{"compound": "La2NbVO8", "space_group": "I-4m2", "method": "WC", "remark": "doubtful: it includes the strain energy of another functional's geometry", "ΔH_mix relative to LaVO4 (I41/amd) and LaNbO4 (I41/amd) [meV atom⁻¹]": 2.247}